Computed values

| Crystal | Space group | System | Theory | Remark | Result |
|---|---|---|---|---|---|
| alpha-Ga2O3 | R-3c | interstitial Cl | HSE06 | a lower state may be missing; the guest may have taken a host atom's site; the host's gap may be too narrow; this method missed its lab check | E(−/+) - E_VBM 3.15 eV; E_CBM - E(−/+) 1.48 eV |
| reaction Ir(MeCp)* → Ir(cyclo[C(CH2)CHCHCHCH])* + H* on Ir(211) | - | - | r2SCAN+rVV10//rev-vdW-DF2 | this method puts whole depositions too far uphill | reaction energy relative to isolated adsorbed species, without coadsorbate interactions -1.11 eV |
| SiI3N(C(CH3)(NCH3))(CH3) adsorbed on Si-terminated IrSi(011) (axes b < a < c) | - | - | rev-vdW-DF2 | a lower, chelated state may have been missed | ΔE_ZPE,ads 0.04 eV; net atoms-in-molecules (AIM) charge of the adsorbate -0.13 e; ΔΦ upon adsorption (1 adsorbate per 1.57 nm²) -0.94 eV; highest harmonic wavenumber of the adsorbate 3069 cm-1 |
| tetragonal (P42/nmc) HfO2 with Lu on 6.25% of the cation sites and Ta on 6.25% of the cation sites | - | stress-free, one quasi-random Hf28Lu2Ta2O64 cell | LDA | the same calculation in r2SCAN+rVV10 missed its lab check; functionals disagree widely | mean static dielectric constant at fixed strain 55.0; minimum principal static dielectric constant (clamped, constant strain) 20.6; intermediate principal static κ at fixed strain 67.0; largest principal static ε_r at constant strain 77.5 |